First-principles data

At the PBEsol level, HfMoZr6O16 (space group I222) shows an energy of mixing from HfZr3O8 and MoZr3O8 in the C222 structure of 3.267 meV/atom.